We ran HSE06 on r2SCAN geometries on an O atom (bonded to 1 In, 1 Ga and 2 Zn at 1.85 to 2.22 Å) in amorphous InGaZnO4 (defect-free, quenched sample 6) (remark: such values missed their lab check; a learned potential made the glass) and found that its ¹⁷O QCC (C_Q) is 2.84 MHz.

We ran HSE06 on r2SCAN geometries on an O atom (bonded to 1 In and 3 Ga; 3.91 Å from the defect) at an O vacancy holding two H (charge 0; as two H on metals; the missing O was bonded to 1 In, 2 Ga and 1 Zn; nearest metals Zn at 1.9 Å, Ga at 2.0 Å, In at 2.2 Å, Ga at 3.0 Å and Ga at 3.2 Å) in amorphous In-Ga-Zn-O (In:Ga:Zn = 1:2:1) (remark: such values missed their lab check; a learned potential made the glass; includes a lasting rearrangement of the glass) and found that its ¹⁷O QCC (C_Q) is 4.48 MHz.

When an O atom (bonded to 1 In, 1 Ga and 2 Zn; 3.05 Å from the defect) at an O vacancy (charge 0; the missing O was bonded to 1 In, 1 Ga and 1 Zn; nearest metals Ga at 1.6 Å, Zn at 1.6 Å, In at 2.0 Å, In at 3.5 Å and Ga at 3.6 Å) in amorphous In-Ga-Zn oxide (In:Ga:Zn = 2:1:2) is calculated with LAK on r2SCAN geometries (remark: such values missed their lab check; a learned potential made the glass), the ¹⁷O QCC (C_Q) is 2.62 MHz.

We ran LAK on r2SCAN geometries on an O atom (bonded to 2 In and 1 Ga; to 3 In and 1 Zn without the defect; 2.42 Å from the defect) at an O vacancy (charge +2; the missing O was bonded to 2 In and 2 Ga; nearest metals In at 2.2 Å, Ga at 2.2 Å, Ga at 2.3 Å, In at 2.4 Å and In at 3.0 Å) in amorphous In-Ga-Zn-O (In:Ga:Zn = 3:2:1) (remark: such values missed their lab check; a learned potential made the glass; includes a lasting rearrangement of the glass) and found that its ¹⁷O QCC (C_Q) is 4.54 MHz.

We ran HSE06 on r2SCAN geometries on an O atom (bonded to 1 In and 2 Zn; 3.74 Å from the defect) at an O vacancy holding one H (charge -1; as H on metal; the missing O was bonded to 1 Ga and 2 Zn; nearest metals Ga at 1.8 Å, Zn at 2.0 Å, Zn at 2.6 Å, Zn at 3.2 Å and Zn at 3.7 Å) in amorphous In-Ga-Zn-O (In:Ga:Zn = 1:1:2) (remark: such values missed their lab check; a learned potential made the glass; it may ionize in a larger cell; metals trap two of the electrons, and in HSE06 such forms are almost never as stable as charge +1; includes a lasting rearrangement of the glass) and found that its ¹⁷O QCC (C_Q) is 3.10 MHz.

When an O atom (bonded to 2 In and 1 Ga; 2.80 Å from the defect) at interstitial H (charge -1; as H on metal; nearest metals In at 1.9 Å, In at 2.3 Å, In at 2.9 Å, Ga at 3.1 Å and Ga at 3.4 Å) in amorphous In-Ga-Zn-O (In:Ga:Zn = 10:1:1) is calculated with LAK on r2SCAN geometries (remark: such values missed their lab check; a learned potential made the glass; usually not the lowest form at this charge), the ¹⁷O QCC (C_Q) is 3.73 MHz.

We ran r2SCAN with semicore states on an O atom (bonded to 3 In and 1 Zn at 1.93 to 2.27 Å) in amorphous In-Zn oxide (In:Zn = 1:1) (defect-free, quenched sample 3) (remark: such values missed their lab check; a learned potential made the glass) and found that its ¹⁷O QCC (C_Q) is 2.08 MHz.

When an O atom (bonded to 1 In, 1 Ga and 1 Zn at 1.82 to 2.12 Å) in amorphous In-Ga-Zn-O (In:Ga:Zn = 1:3:2) (pristine, quenched model 3) is calculated with HSE06 on r2SCAN geometries (remark: such values missed their lab check; a learned potential made the glass), the ¹⁷O QCC (C_Q) is 5.85 MHz.

We ran DFT (r2SCAN) on an O atom (bonded to 3 In; to 4 In without the defect; 2.03 Å from the defect) at an O vacancy (charge +2; the missing O was bonded to 3 In; nearest metals In at 2.1 Å, In at 2.5 Å, In at 3.3 Å, In at 3.4 Å and In at 3.5 Å) in In2O3 with an amorphous structure (remark: such values missed their lab check; a learned potential made the glass; includes a lasting rearrangement of the glass; the sign means little, as η is near 1) and found that its ¹⁷O QCC (C_Q) is 3.78 MHz and its asymmetry parameter η of the electric field gradient tensor is 1.

We ran HSE06 on r2SCAN geometries on an O atom (bonded to 3 In and 1 Zn; 2.98 Å from the defect) at an O vacancy holding one H (charge +1; as H on metal; the missing O was bonded to 2 In, 1 Ga and 1 Zn; nearest metals In at 2.0 Å, In at 2.2 Å, Zn at 2.5 Å, Ga at 2.8 Å and Zn at 3.6 Å) in amorphous In-Ga-Zn-O (In:Ga:Zn = 5:1:3) (remark: such values missed their lab check; a learned potential made the glass; the structure isn't a minimum in HSE06; the sign means little, as η is near 1) and found that its ¹⁷O QCC (C_Q) is -1.55 MHz.

We ran HSE06 on r2SCAN geometries on an O atom (bonded to 1 In and 2 Ga; 2.46 Å from the defect) at interstitial H (charge -1; as H on metal; nearest metals Ga at 1.8 Å, In at 1.8 Å, In at 2.9 Å, Ga at 3.0 Å and Ga at 3.3 Å) in amorphous indium gallium oxide with an atomic In:Ga ratio of 2:1 (remark: such values missed their lab check; a learned potential made the glass; usually not the lowest form at this charge) and found that its ¹⁷O QCC (C_Q) is 2.63 MHz.

When an O atom (neighbours Zn at 1.87 Å (which has 4 O), Zn at 1.88 Å (4 O), Zn at 1.93 Å (4 O); 2.84 Å from the defect) at an O vacancy holding one H (charge -1; as H on metal; the missing O was bonded to 4 Zn; nearest metals Zn at 1.6 Å, Zn at 1.8 Å, Zn at 1.9 Å, Zn at 2.1 Å and Zn at 2.9 Å) in amorphous gallium zinc oxide with an atomic Ga:Zn ratio of 1:2 is calculated with HSE06 on r2SCAN geometries (remark: such values missed their lab check; a learned potential made the glass; it may ionize in a larger cell; metals trap two of the electrons, and in HSE06 such forms are almost never as stable as charge +1), the ¹⁷O QCC (C_Q) is 4.48 MHz and the asymmetry parameter η of the electric field gradient tensor is 0.57.

When an O atom (bonded to 3 In and 1 Ga; 3.57 Å from the defect) at interstitial H (charge -1; as H on metal; nearest metals In at 1.8 Å, In at 2.2 Å, Ga at 2.6 Å, In at 2.8 Å and In at 3.4 Å) in amorphous In-Ga-Zn oxide (In:Ga:Zn = 3:1:1) is calculated with HSE06 on r2SCAN geometries (remark: such values missed their lab check; a learned potential made the glass; usually not the lowest form at this charge; includes a lasting rearrangement of the glass), the ¹⁷O QCC (C_Q) is -2.38 MHz.

When an O atom (bonded to 3 In; 2.50 Å from the defect) at an O vacancy holding one H (charge -1; as H on metal; the missing O was bonded to 1 In, 1 Ga and 1 Zn; nearest metals Ga at 1.4 Å, In at 1.8 Å, Zn at 2.2 Å, In at 3.2 Å and Zn at 3.3 Å) in amorphous In-Ga-Zn-O (In:Ga:Zn = 4:2:3) is calculated with HSE06 on r2SCAN geometries (remark: such values missed their lab check; a learned potential made the glass; it may ionize in a larger cell; metals trap two of the electrons, and in HSE06 such forms are almost never as stable as charge +1), the ¹⁷O QCC (C_Q) is 6.58 MHz.

When an O atom (bonded to 1 Ga and 3 Zn; 1.67 Å from the defect) at an O vacancy holding two H (charge +2; as one H on metal and a hydroxyl; the missing O was bonded to 1 Ga and 3 Zn; nearest metals Ga at 1.7 Å, Zn at 2.0 Å, Zn at 2.1 Å, Zn at 2.4 Å and Ga at 3.3 Å) in amorphous In-Ga-Zn-O (In:Ga:Zn = 1:3:6) is calculated with LAK on r2SCAN geometries (remark: such values missed their lab check; a learned potential made the glass; includes a lasting rearrangement of the glass), the ¹⁷O QCC (C_Q) is -2.16 MHz.